Simulation summary

a-GaZnO (Ga:Zn = 1:5), O atom (bonded to 1 Ga and 3 Zn; 3.04 Å from the defect) at an O vacancy (charge +2; the missing O was bonded to 4 Zn; nearest metals Zn at 1.9 Å, Zn at 2.0 Å, Zn at 2.3 Å, Zn at 2.4 Å and Ga at 2.9 Å) by r2SCAN (remark: such values missed their lab check; a learned potential made the glass) -> quadrupole coupling C_Q of ¹⁷O 3.45 MHz, field-gradient asymmetry η 0.50
diamond cubic Si [Fd-3m], Te on Si's site next to a vacancy of Si, charge 0, spin 1, about C3v symmetry, nucleus: Si with 4 Si at 2.35 to 2.37 Å, 2.37 Å from the atom with the most spin, mean of 6 alike by r2SCAN on HSE06 geometries (remark: the ground state is unsure; the isotropic part lacks core polarization) -> isotropic ²⁹Si hyperfine coupling a -11.0 MHz, axial ²⁹Si hyperfine coupling b (A∥ = a + 2b) -2.26 MHz
SiH3SiHSiH3 adsorbed on Si-terminated tetragonal WSi2(112) precovered with 4.8 CH3 per nm², simulation cell of 1.24 nm² in the surface plane by rev-vdW-DF2 (remark: the layer rearranges into a higher form than its reference, and a lower one may exist) -> net Bader charge on the adsorbate -0.07 e, work function change on adsorption 0.25 eV, highest harmonic wavenumber of the adsorbate 2152 cm-1
Mg-substituted Mo(111) (one host atom replaced in the top layer) by r2SCAN+rVV10 on rescaled rev-vdW-DF2 geometries (remark: the same calculation in rev-vdW-DF2 missed its lab check on pure metals) -> substitution energy (Mg taken from solid Mg, Mo returned to solid Mo) -0.99 eV, segregation energy (from the like site 5.2 Å deep, negative if this site is favored) -2.40 eV
a-InGaZnO (In:Ga:Zn = 3:2:1), Ga atom (bonded to 4 O; 3.47 Å from the defect) at an O vacancy (charge 0; the missing O was bonded to 3 In; nearest metals In at 1.7 Å, In at 2.0 Å, In at 2.3 Å, Ga at 3.0 Å and Ga at 3.5 Å) by r2SCAN (remark: such values missed their lab check; a learned potential made the glass) -> quadrupole coupling C_Q of ⁷¹Ga 20.9 MHz, field-gradient asymmetry η 0.41
individual titanium atom adsorbed on the (111) surface of silver under an equibiaxial compressive strain of 1.5% by r2SCAN+rVV10 (remark: not checked against measurements) -> hopping diffusion barrier in the easiest direction 0.021 eV
aqueous [Ti(C3H2O4)(H2O)4]⁺ ion, octahedral, doublet, ligand bound by 2 carboxyl O; ligand, in any protonation state: malonate by B3LYP-D4/C-PCM with no outer waters -> O-H bond length of the most positive H 0.972 Å, zero-point energy 399.1 kJ/mol, coordination number of Ti 6
SiHCl3* dissociation to SiCl3* + H* on the (111) face of Si-terminated CoSi2 carrying 6.3 CH2CHCH2 per nm², simulation cell of 1.12 nm² in the surface plane by rev-vdW-DF2 (remark: the barrier may be too high, as the path starts above the reactants' lowest state; the surface itself rearranges; the layer rearranges into a higher form than its reference, and a lower one may exist; the search may have missed a lower arrangement of the layer; the barrier may be too low, as DFT didn't follow the whole path) -> Si-H distance in the transition state (breaking bond) 2.12 Å, magnitude of the transition state's imaginary frequency (rigid slab) 1029 cm-1, net Bader charge on the adsorbate in the transition state -0.42 e, zero-point correction to the forward barrier -0.13 eV